Interstitial B in CuAu-ordered GaAlAs2 [P-4m2] (an ordered alloy) was studied in r2SCAN, where its distance from the B atom to its nearest neighbour, Ga (charge +1) equals 1.97 Å and its distance from the B atom to its nearest neighbour, As (charge -1) equals 1.95 Å.

A boron atom occupying an arsenic lattice site in gallium monoarsenide was studied in HSE06, where its distance from the B atom to its nearest neighbour, Ga (charge -1) equals 2.09 Å, its displacement of the B atom from the lattice site (charge -1) equals 0.01 Å, its distance from the B atom to its nearest neighbour, Ga (charge -2) equals 2.09 Å and its displacement of the B atom from the lattice site (charge -2) equals 0.04 Å.